Simulation summary

SiO2(101) (α-cristobalite, 4.9 single silanols/nm²), band of the Si-O stretch of O bonded to Hf and Si (mixed with the Hf-O stretch of O bonded to Hf and Si; one mode per cell) at the reacting site before the step O-HfCl3* + HCOOH → O-HfCl2(O2CH)* + HCl (earlier: HfCl4 binds at O-H and loses Cl as HCl), in-plane cell area of 1.6 nm²
functional: DFT-PBEsol
average length of the stretching bonds: 1.629 angstrom

β-Si3N4(0001) covered with NH2 (6.0 nm⁻²) and NH (6.0 nm⁻²), band of the symmetric C-H stretch of CH3 bonded to C (2 modes per cell) at the reacting site after the step Ru(dmbd)(CO)3 → Ru(dmbd)(CO)2* + CO (dmbd = 2,3-dimethylbutadiene), in-plane cell area of 1.5 nm²
functional: rev-vdW-DF2
remark: the product may have lower forms
average length of the stretching bonds: 1.105 angstrom

(2×1)-reconstructed Si(100) surface with each dimer capped by one NH2 and one H and all NH2 on the same side of the row, band of the N-C stretch of CH2 bonded to C and N (mixed with the N-C stretch of CH3 bonded to N; the higher in wavenumber of 2 such; 3 modes per cell) at the reacting site after the step N-H* + Hf(NEtMe)4 → N-Hf(NEtMe)3* + HNEtMe, in-plane cell area of 1.2 nm²
functional: DFT-PBEsol
remark: the product may have lower forms
average length of the stretching bonds: 1.450 angstrom

hydroxylated (001)-oriented monoclinic HfO2 surface with 7.6 × 10¹⁴ bridging OH/cm², band of the O-H stretch of weakly hydrogen-bonded OH bonded to two Hf (one mode per cell) at the reacting site after the step O-H* + MoO2Cl2 → O-MoO2Cl* + HCl, in-plane cell area of 1.1 nm²
functional: rev-vdW-DF2
remark: the product may have lower forms
average length of the stretching bonds: 0.975 angstrom

amorphous InGaZnO4 with 6.9 OH/nm², band of the O-H stretch of OH bonded to two Zn (mixed with the O-H stretch of OH bonded to Ga and In; one mode per cell) at the reacting site after the step O-H* + O-SiH3* → (O)2SiH2* + H2 (earlier: SiH3(NiPr2) binds at O-H and loses NiPr2 as HNiPr2), in-plane cell area of 1.2 nm²
functional: r2SCAN+rVV10
remark: one small patch, and a learned potential made the glass; the product may have lower forms
average length of the stretching bonds: 0.964 angstrom
longitudinal interatomic force constant (Cartesian IFC) of the bond: 49.0 eV/Å²
portion of the band attributable to the stated motion: 80 %